Computed values

HSE06+SOC predicts that free holes in Cu3AuS2 in P1 has a S at carrier concentration 1e+18 cm⁻³ and T = 600 K of 518 uV/K, a S at carrier concentration 1e+19 cm⁻³ and T = 600 K of 322 uV/K, a S at carrier concentration 1e+20 cm⁻³ and T = 600 K of 145 uV/K and a S at carrier concentration 1e+21 cm⁻³ and T = 600 K of 63 uV/K.

HSE06+SOC predicts that free holes in K2UGeO6 in P4_2/m (remark: The holes are so heavy that they may hop rather than move in bands, which the calculation assumes) has a maximum power factor divided by relaxation time at room temperature of 6.1 ×10¹⁰ W/(m K² s), a maximum power factor divided by relaxation time at 600 K of 9.2 ×10¹⁰ W/(m K² s) and a maximum power factor divided by relaxation time at 900 K of 9.5 ×10¹⁰ W/(m K² s).